DFT results

compound  case  theory  remark  harmonic wavenumber [cm-1]
SiO₂(101) (α-cristobalite, 4.9 single silanols/nm²)  band of the O-H stretch of OH bonded to Ru and Si (one mode per cell) at the reacting site before the step O-Ru(C5H5)* + H2O + H2O → O-Ru(OH)* + CpH + H2O (earlier: RuCp2 binds at O-H and loses Cp as CpH), simulation cell of 1.6 nm²  PBEsol  such values missed their lab check in r2SCAN+rVV10  3694